DFT results

GGA-PBEsol gives triclinic Na2HPS4 [P1] a K_0 of 13 GPa. GGA-PBEsol gives half-Heusler NbIrGe a K_0 of 208 GPa.